Simulation summary

[HSE06] Li2LaO6I [R-3], at 8 gigapascals: theoretical minimum direct band gap = 5.359 eV
[HISS] SrTiF6 (strontium hexafluorotitanate) [R-3m], under biaxial strain of -2.25% in the (0001) plane: theoretical minimum direct band gap = 7.646 eV